Simulation summary

Within MACE-MPA-0 (machine-learned potential), MgHf2Ni4Al [P-3m1, #164] is found to have a minimum optical phonon frequency ω_min at the Γ point (imaginary modes negative) of 82.16 cm⁻¹.